Simulation summary

Co10Ni3Si30 in R-3m
functional: DFT-r2SCAN
cell volume per atom: 13.1 Å3/atom

Ba4Sn3O10 in Cmce
functional: DFT-r2SCAN
cell volume per atom: 16.4 Å3/atom